At the r2SCAN+rVV10 level, bare HfO2(001) (monoclinic, rearranged, 11.4 HCl adsorbed per nm²) (simulation cell with a 1.05 nm² cross-section parallel to the surface) (remark: a rebuilt layer, which a real surface needn't reach; from a provisional projection) shows an ICOHP before modification, averaged over the intact back bonds between Hf and lifted surface O bound to 2 added H of -7.65 eV and a mean ICOHP of unbroken O–Hf backbonds after surface modification (lifted surface O bound to 2 added H) of -3.59 eV.